With DFT-r2SCAN, we obtain for Mg2Ga4Al (space group I4/mmm, no. 139) a median-to-maximum ratio of the plasma frequencies along the three principal axes of 1, a solar absorptivity of a planar surface of 32 %, a visible light transmittance of a film 10 nm thick of 9 %, a localized surface plasmon resonance quality factor −ε_1/ε_2 at 300 nm of 1.79, a reflectance R at λ = 300 nm of 78 % and a polarised reflectance contrast ΔR at 300 nm of 2 points.
Calculations on SnSbTe (space group P4/nmm, no. 129) with r2SCAN+rVV10 yield a median-to-maximum ratio of the plasma frequencies along the three principal axes of 0.57, a solar absorptivity of a planar surface of 22 %, a visible light transmittance of a film 10 nm thick of 17 %, a localized surface plasmon resonance quality factor −ε_1/ε_2 at 633 nm of 1.15, a reflectance R at λ = 633 nm of 80 % and a polarised reflectance contrast ΔR at 633 nm of 9 points.
Calculations on Na2BaCd4 (space group I4/mmm, no. 139) with DFT-r2SCAN yield a median-to-maximum ratio of the plasma frequencies along the three principal axes of 0.88, a solar absorptivity of a planar surface of 33 %, a visible light transmittance of a film 10 nm thick of 25 %, a localized surface plasmon resonance quality factor −ε_1/ε_2 at 350 nm of 2.13, a reflectance R at λ = 350 nm of 74 % and a polarised reflectance contrast ΔR at 350 nm of 9 points.
Calculations on KTe2 (space group C2/c, no. 15) with DFT-r2SCAN (remark: only rough, in a semimetal) yield a median-to-maximum ratio of the plasma frequencies along the three principal axes of 0.91.
Calculations on WC-type niobium nitride with DFT-r2SCAN (remark: only rough, in a semimetal) yield a median-to-maximum ratio of the plasma frequencies along the three principal axes of 1.
With r2SCAN+rVV10, we obtain for Tl3TaS2 (space group P-6m2, no. 187) a median-to-maximum ratio of the plasma frequencies along the three principal axes of 1, a solar absorptivity of a planar surface of 34 %, a visible light transmittance of a film 10 nm thick of 39 %, a localized surface plasmon resonance quality factor −ε_1/ε_2 at 633 nm of 0.67, a reflectance R at λ = 633 nm of 65 % and a polarised reflectance contrast ΔR at 633 nm of 14 points.
Calculations on CuSeS (space group P213) with r2SCAN+rVV10 yield a median-to-maximum ratio of the plasma frequencies along the three principal axes of 1, a solar absorptivity of a planar surface of 56 %, a visible light transmittance of a film 10 nm thick of 63 %, a localized surface plasmon resonance quality factor −ε_1/ε_2 at 633 nm of 0.00, a reflectance R at λ = 633 nm of 12 % and a polarised reflectance contrast ΔR at 633 nm of 0 points.
With DFT-r2SCAN, we obtain for Ca3Al4 (space group Immm, no. 71) a median-to-maximum ratio of the plasma frequencies along the three principal axes of 0.59, a solar absorptivity of a planar surface of 38 %, a localized surface plasmon resonance quality factor −ε_1/ε_2 at 1064 nm of 0.00, a reflectance R at λ = 1064 nm of 61 % and a polarised reflectance contrast ΔR at 1064 nm of 37 points.